Computed values

CoNi12Sb3 (P4/mmm) | r²SCAN | formation enthalpy: -0.05 eV per atom
LiTl2PaTe4 (P2/m) | r2SCAN+rVV10 | formation enthalpy: -0.77 eV per atom
Rh2WGa (P4/mmm) | r²SCAN | formation enthalpy: -0.45 eV per atom
ZnFeGe2O6 (P21/c) | r2SCAN+U | formation enthalpy: -1.79 eV per atom
Y2HfCo2 (Immm) | r²SCAN | formation enthalpy: -0.07 eV per atom
KGe2Se4 (Cm) | r2SCAN+rVV10 | formation enthalpy: -0.62 eV per atom
Ca2Ir4AlSi3 (P-4m2) | r²SCAN | formation enthalpy: -0.98 eV per atom
alfredopetrovite (Al2(SeO3)3·6H2O) | r2SCAN+rVV10 | formation enthalpy: -1.38 eV per atom
LiMn(SO4)F (P-1) | r2SCAN+U | formation enthalpy: -2.17 eV per atom
CrOF (P21/c) | r2SCAN+U | formation enthalpy: -2.60 eV per atom
KTlPdBr4 (Pmmm) | r2SCAN+rVV10 | formation enthalpy: -1.02 eV per atom
RhPtZn4 (C2/m) | r²SCAN | formation enthalpy: -0.43 eV per atom